rhombohedral Al3 Ga1 In1 P5 (R3m), +2.4% biaxial strain in the (0001) plane
functional: DFT (r2SCAN)
strain perpendicular to the (0001) plane: -1.139 %

D019 V₃Sn, -1.5% biaxial strain in the (0001) plane
functional: DFT (r2SCAN)
strain perpendicular to the (0001) plane: 1.095 %

hexagonal As2 La2 Pt1 (P6₃/mmc), -3% biaxial strain in the (0001) plane
functional: DFT (r2SCAN)
strain perpendicular to the (0001) plane: 3.175 %

Ga4Al4Se7S (P3m1), +1.5% biaxial strain in the (0001) plane
functional: HSE06+D3
strain perpendicular to the (0001) plane: -0.739 %